PBEsol gives NaLaHfSnO6 [R3] a G_VRH of 66.35 GPa, a Hill-averaged Young's modulus of 173.2 GPa, a second-order elastic constant C11 of 273.1 GPa, a second-order elastic constant C12 of 121.3 GPa, a second-order elastic constant C13 of 91.86 GPa and a second-order elastic constant C33 of 201.6 GPa. r2SCAN predicts that Ta₂NbRu [Fm3̄m] has an electrical resistivity at 300 K of 10.2 μΩ cm.